Calculated properties

Q: What does rev-vdW-DF2 give for CHC/CoSi2(111) adlayer system with Si termination (1.12 nm² cell) (remark: not checked against measurements)?
A: The E_f per adsorbate at 8.1 nm⁻² (average, referenced to CH4(g) and H2(g)) is 3.65 eV.

Q: What does DFT-r2SCAN give for a Cl interstitial defect in trigonal Cu2Al3 (P-3m1) (remark: not checked against measurements)?
A: The formation energy above that of the most favorable Cl site, at the Cu-rich extreme where the formation energy of a native defect falls to zero is 1.07 eV, the formation energy above that of the most favorable Cl site, at the Al-rich extreme where the formation energy of a native defect falls to zero is 1.38 eV and the E_f − E_f,min for Cl sites at mid-range chemical potentials is 1.14 eV.

Task: estimate the DFT-r2SCAN result for B trapped at a vacancy of Al in Ti2AlC (P63/mmc) (B next to 4 Al and 4 Ti, including the vacancy's formation, B taken from B2H6 with release of H2, removed Al referred to the pure element) (remark: not checked against measurements).
Answer: E_sol (no ZPE) 2.53 eV and heat of solution with zero-point correction 2.13 eV

Task: estimate the ωB97M-V//ωB97X-D3(BJ) result for the gas-phase dissociation BH3(SMe2) → BH3 + Me2S (remark: not checked against measurements).
Answer: bond cleavage energy at 0 K 1.05 eV

Task: estimate the rev-vdW-DF2 result for adsorbed CH3 on the (0001) surface of ruthenium (1.02 nm² cell).
Answer: work function of the adsorbate-covered surface at 5.9 per nm² 3.84 eV, layer-averaged Bader charge of the adsorbates at a surface density of 5.9 nm⁻² -0.32 e, work function of the adsorbate-covered surface at 6.9 per nm² 4.08 eV, layer-averaged Bader charge of the adsorbates at a surface density of 6.9 nm⁻² -0.31 e, work function of the adsorbate-covered surface at 7.9 per nm² 4.34 eV and layer-averaged Bader charge of the adsorbates at a surface density of 7.9 nm⁻² -0.29 e

Task: estimate the r2SCAN+rVV10 result for SiH2(NEt2)2 adsorbed on hydroxylated α-Al2O3(0001), with 15.3 bridging OH per nm² (coverage 0.73 per nm², intact) (remark: not checked against measurements).
Answer: adsorption energy E_ads (negative = exothermic) -0.84 eV

Task: estimate the DFT-r2SCAN result for tetragonal In (indium metal) (I4/mmm) (body-centred tetragonal structure, in tension along [110], other stresses relaxed) (remark: in r2SCAN the structure is unstable, or nearly so, even before it's strained; so low a stress is rough, and there may be a later peak).
Answer: tensile stress (true) at 1% extension 0.14 GPa, tensile stress (true) at 1.75% extension 0.24 GPa, tensile stress (true) at 2.1% extension 0.24 GPa and tensile stress (true) at 2.5% extension 0.24 GPa

Task: estimate the DFT-r2SCAN result for an O atom (bonded to 2 In and 1 Zn at 1.89 to 2.09 Å) in amorphous InGaZnO4 of low density (4.75 g/cm³) (defect-free, quenched sample 3) (remark: such values missed their lab check; a learned potential made the glass).
Answer: nuclear quadrupole coupling constant C_Q of ¹⁷O 5.25 MHz and quadrupolar asymmetry parameter η_Q 0.51

Q: What does RPBE//rev-vdW-DF2 give for the reaction MoCl* → Mo* + Cl* on Mo/Si-terminated tetragonal MoSi2(110) (remark: this method puts whole depositions too far uphill)?
A: The ΔE of reaction with adsorbates at infinite separation is 0.89 eV.

Task: estimate the r2SCAN with spin–orbit coupling + Boltzmann transport with a constant relaxation time result for tetragonal MoBe12 (I4/mmm) (r2SCAN structure) (remark: the same calculation in r2SCAN missed its lab check on Hall coefficients for a constant mean free path; the mean Hall coefficient's sign depends on the scattering that is assumed).
Answer: ordinary low-field Hall coefficient R_H for B ∥ a at 295 K (negative for electrons) 4.73 ×10⁻¹⁰ m³/C, weak-field ordinary Hall constant at 295 K for a c-axis field (positive if hole-like) 12.4 ×10⁻¹⁰ m³/C and orientationally averaged weak-field ordinary Hall coefficient at 295 K 7.28 ×10⁻¹⁰ m³/C

Q: What does r2SCAN + defect scattering theory give for off-center C on Si's site in Mo3Si (Pm-3n) (remark: not checked against measurements)?
A: The specific residual resistivity (dilute limit) is 6.23 μΩ cm per at.%.

Q: What does harmonic transition-state theory on optB88-vdW//rev-vdW-DF2 give for the reaction C2H2* → 2 CH* on Al-terminated θ-CuAl2(001) (remark: the same calculation in rev-vdW-DF2 missed its lab check on barriers; the surface itself rearranges)?
A: The log10(k_1/s⁻¹), forward step, T = 200 °C is 0.9, the log10(k_1/s⁻¹), forward step, T = 300 °C is 3.0, the log10(k_1/s⁻¹), forward step, T = 400 °C is 4.5, the log10 k_b (s⁻¹ per site, unit coverages) at 300 °C is -5.2 and the log₁₀ of the surface reaction probability per collision from the gas phase at 300 °C is 0.0.

Task: estimate the ωB97X-D3(BJ) result for gaseous NiOBr (name: bromooxonickel).
Answer: distance between Ni and O 1.640 Å, distance between Ni and Br 2.233 Å and angle subtended at Ni by Br and O 179 degrees

Q: What does transition-state theory on rev-vdW-DF2//r2SCAN+rVV10 give for the reaction [C4H9O3P]H* + HfCl4 → [C4H9O3P]HfCl3* + HCl at a full inhibitor layer of butylphosphonic acid (bound by BuPO3H2 → PC4H10O3* + ½ H2; 5.9 per nm²), less one molecule per cell, on Mo(110) (clean surface) (1.54 nm² cell, gas at 10 Pa) (remark: not checked against measurements; a higher saddle may lie on the way; a lower path may exist; the reference layer relaxed to a lower form; with estimated vibrations)?
A: The Arrhenius activation energy E_a with the adsorbed state as initial state, T = 250 °C is 2.48 eV, the log k (base 10, k in s⁻¹) for the surface reaction from the adsorbed state at 250 °C is -11.5 and the log10 of the reactive uptake coefficient at 250 °C is -25.7.

Task: estimate the DFT-r2SCAN result for diffusion of interstitial As in baddeleyite-type hafnium(IV) oxide (path: the lowest for long-range travel within one plane, charge -1) (remark: not checked against measurements).
Answer: ΔP_min, lowest principal value of the transition-state elastic dipole tensor less the orientational average of the ground-state one (P > 0 for expansion) 3.4 eV, intermediate principal value of the saddle-point elastic dipole tensor relative to the orientation-averaged ground state (positive = expansive) 14.8 eV and largest principal value of the saddle-point elastic dipole tensor relative to the orientationally averaged ground-state dipole tensor (positive for lattice expansion) 32.7 eV

Task: estimate the CCSD(T)//ωB97X-D3(BJ) result for dissociative ionization of gaseous IrF(CO) into Ir(CO) + F⁺ + 2 e⁻ by electron impact (remark: not checked against measurements).
Answer: thermochemical onset at 0 K 21.41 eV

Task: estimate the r2SCAN + T-matrix result for substitutional I in elemental silicon-I (charge +1) (remark: not checked against measurements; rough, as its electronic state depends on the k-points).
Answer: resonant frequency of phonon–defect scattering 2.1 THz

Q: What does PBEsol (partly with r2SCAN force constants) + T-matrix and Boltzmann transport give for a Ti substitutional on Si in β-trisilicon tetranitride (neutral, 1e20 defects/cm³, averaged over directions) (remark: the same calculation in r2SCAN missed its lab check; this method makes the pure crystal's conductivity far too high)?
A: The thermal conductivity (lattice part, 200 K) is 127 W m-1 K-1, the thermal conductivity (lattice part, 400 K) is 68.3 W m-1 K-1 and the thermal conductivity (lattice part, 600 K) is 47.3 W m-1 K-1.

Task: estimate the scalar-relativistic PBE0 result for a two-atom system of uncharged He and I in free space (lowest electronic state found, relative to the separate atoms) (remark: not checked against measurements).
Answer: E_int at R = 2.4 Å 0.223 eV, E_int at R = 2.6 Å 0.106 eV, E_int at R = 2.8 Å 0.047 eV and E_int at R = 3 Å 0.018 eV

Q: What does TASK give for near-interfacial V_O in model 2 of an amorphous SiO2/InGaZnO4 bilayer, both layers amorphous (0.4 Å into the amorphous SiO2 from interface 1, at a site bonded to 2 In + 1 Si) (remark: one site in one model; includes a wider rearrangement of the stack; the same calculation in HSE06 missed its lab check)?
A: The E_t − E_v (+2/0), a-InGaZnO4 is 0.81 eV.

Q: What does ωB97M-V/SMD//B3LYP-D4 give for the process H2O + Nb(O)(OH)2(NHNb(O)(OH)2) → Nb(O)(OH)2(NH2) + Nb(O)(OH)3 in the aqueous phase (undissociated molecules at 1 mol/L in pure water, no explicit solvent) (remark: checked against only a few measurements)?
A: The Gibbs free energy change for the reaction at 25 °C is -62.0 kJ mol⁻¹ and the electronic energy of reaction is -50.3 kJ mol⁻¹.

Q: What does ωB97M-V//ωB97X-D3(BJ) give for the reaction VO2F(g) → VO2(g) + F(g) (remark: not checked against measurements; unsure, as CCSD(T) disagrees)?
A: The bond cleavage energy at 0 K is 5.52 eV.

Q: What does ωB97M-V//ωB97X-D3(BJ) give for the gas-phase reaction Hf(N(CH3)2)4 + cyclo[CH2SiH2CH2SiH2] → Hf(CH2SiH2CH2SiH2N(CH3)2)(N(CH3)2)3 (second reactant: a molecular model of a carbosilane ring of two Si; surface modeled: a low-k organosilicate) (remark: not checked against measurements; another of the model's groups binds in the highest saddle, which may lie too low)?
A: The H(TS) − H(separated reactants) at 298 K on the singlet (S = 0) surface is 18.4 kJ mol⁻¹.

Task: estimate the r2SCAN+rVV10 result for one Re atom on free-standing graphene with a six-atom hole (one ring) whose 6 rim atoms each carry one F (remark: not checked against measurements; a trap on the path costs more to leave).
Answer: barrier to cross the sheet from its landing position 1.17 eV

Q: What does DFT-r2SCAN give for Ru migration by the vacancy mechanism in NbC (Fm-3m) (on C's site, paired with a vacancy of C) (remark: not checked against measurements)?
A: The solute–vacancy binding energy (positive = attractive) is 0.01 eV.

Q: What does HSE06 ΔSCF give for a Si atom (bonded to 4 O at 1.61 to 1.65 Å; 4.7 Å from the defect's centre; 4.1 Å into the amorphous SiO2 from the interface) at a Si dangling bond (backed by three O) (charge 0; spin moment 1 μB; 3.5 Å into the amorphous SiO2 from the interface) in a stack of model 2 of the SiO2/Si(110) interface (remark: atoms' shifts narrowly missed their lab check; one small model of the interface; the mean of any spin-split line; the frozen core made Si's shifts 12% too large in test molecules; includes this model's interface dipole)?
A: The Si 2p core-level shift relative to the mean binding energy inside defect-free Si is 4.19 eV.

Q: What does DFT-r2SCAN give for an O atom (bonded to 1 In, 1 Ga and 1 Zn; 3.37 Å from the defect) at an O vacancy (charge +2; the missing O was bonded to 2 In, 1 Ga and 1 Zn; nearest metals In at 2.4 Å, In at 2.5 Å, Zn at 2.6 Å, Ga at 2.8 Å and Zn at 2.9 Å) in amorphous In-Ga-Zn oxide (In:Ga:Zn = 2:1:3) (remark: such values missed their lab check; a learned potential made the glass)?
A: The nuclear quadrupole coupling constant C_Q of ¹⁷O is 4.51 MHz and the quadrupolar asymmetry parameter η_Q is 0.42.

Q: What does a collision-limit estimate on PBE0-D3(BJ) give for the gas-phase reaction [SnH2]2 → 2 SnH2 (remark: not checked against measurements)?
A: The log10 of the upper limit to the high-pressure-limit rate constant (s⁻¹) at 200 °C is -1.1, the log10 of the upper limit to the high-pressure-limit rate constant (s⁻¹) at 300 °C is 2.0 and the log10 of the upper limit to the high-pressure-limit rate constant (s⁻¹) at 400 °C is 4.2.

Task: estimate the r2SCAN+rVV10 result for HfO2 in the tetragonal P42/nmc structure with Lu replacing 18.8% of the cations, charge-balanced by vacancies on 4.69% of the O sites (stress-free, one quasi-random Hf26Lu6O61 cell) (remark: the tetragonal cell is distorted, and is tetragonal only on average; nearer to cubic than to tetragonal).
Answer: ECN of Lu 7.3, mean bond length around Lu 2.276 Å, ECN of Hf 6.8, mean bond length around Hf 2.140 Å, ECN of O 3.6 and mean bond length around O 2.160 Å

Q: What does DFT-r2SCAN give for a Zn atom (bonded to 3 O; to 4 O without the defect; 2.69 Å from the defect) at an O vacancy (charge +2; the missing O was bonded to 1 Ga and 3 Zn; nearest metals Zn at 2.3 Å, Zn at 2.4 Å, Ga at 2.7 Å, Zn at 2.7 Å and Zn at 3.2 Å) in amorphous Ga-Zn-O with Ga:Zn = 1:5 (remark: not checked against measurements; a learned potential made the glass; without the cell's charged background, about 0.2 eV higher per unit of positive charge; with the core hole its sign may differ)?
A: The Zn 1s binding energy shift without final-state effects, relative to the Zn average in the defect-free film is 0.80 eV and the initial-state ΔBE(Zn 1s) vs. the same atom without the defect is 1.09 eV.

Task: estimate the DFT-r2SCAN result for a Ga atom (neighbours O at 1.82, 1.84, 1.84 and 1.86 Å; nearest metal Zn at 2.99 Å; 4.49 Å from the defect) at an O vacancy (charge +1; the missing O was bonded to 2 Ga and 2 Zn; nearest metals Zn at 1.6 Å, Ga at 1.8 Å, Ga at 2.3 Å, Zn at 2.4 Å and Ga at 3.4 Å) in amorphous In-Ga-Zn oxide (In:Ga:Zn = 1:3:2) (remark: a learned potential made the glass; this form is never the stable one in HSE06).
Answer: atomic s spin population ρ_s in the PAW sphere 0.003 electrons, l = 1 projected spin population in the atom's PAW augmentation sphere 0.003 electrons and d-projected spin population within the atomic PAW sphere 0.001 electrons

Task: estimate the PBE0-D3(BJ) result for the gas-phase reaction TaCl5 → TaCl4 + Cl.
Answer: Ta-Cl bond length to the leaving ligand in the reactant 2.313 Å, total bond order to the leaving ligand (Wiberg-Mayer analysis) 0.95, relaxed force constant of the bond that breaks 227 N/m, Bader fragment charge of the leaving ligand before dissociation -0.55 e and electronic dissociation energy to unrelaxed fragments 439 kJ mol⁻¹